{"compound": "amorphous indium-gallium oxide (3:1 In:Ga)", "system": "In atom (with a share of the trapped electrons; neighbours O at 2.06, 2.08, 2.20 and 2.24 Å; nearest metal In at 3.01 Å; 1.96 Å from the defect) at an O vacancy (charge 0; the missing O was bonded to 3 In and 1 Ga; nearest metals In at 1.7 Å, In at 2.0 Å, Ga at 2.4 Å, In at 2.7 Å and In at 3.6 Å)", "method": "r²SCAN", "remark": "a learned potential made the glass", "gain of s electrons in the atom's sphere (relative to the same atom without the defect)": 0.05}
{"compound": "a-Ga₂O₃", "system": "Ga atom (with a share of the trapped electrons; neighbours O at 1.85, 1.87 and 1.90 Å; nearest metal Ga at 2.44 Å; 3.36 Å from the defect) at interstitial H (charge -1; as a hydroxyl; nearest metals Ga at 2.4 Å, Ga at 2.6 Å, Ga at 3.0 Å, Ga at 3.4 Å and Ga at 3.4 Å)", "method": "r²SCAN", "remark": "a learned potential made the glass; metals trap two of the electrons; includes a lasting rearrangement of the glass", "gain of s electrons in the atom's sphere (relative to the same atom without the defect)": 0.10}
{"compound": "amorphous indium-zinc oxide (1:3 In:Zn)", "system": "In atom (with a share of the trapped electrons; neighbours O at 2.16, 2.19 and 2.40 Å; H at 2.00 Å; nearest metal In at 2.84 Å; 1.63 Å from the defect) at an O vacancy holding one H (charge -1; as H on metal; the missing O was bonded to 3 In and 1 Zn; nearest metals In at 1.6 Å, In at 2.0 Å, Zn at 2.3 Å, In at 2.7 Å and In at 3.6 Å)", "method": "r²SCAN", "remark": "a learned potential made the glass; it may ionize in a larger cell; metals trap two of the electrons, and in HSE06 such forms are almost never as stable as charge +1", "gain of s electrons in the atom's sphere (relative to the same atom without the defect)": 0.12}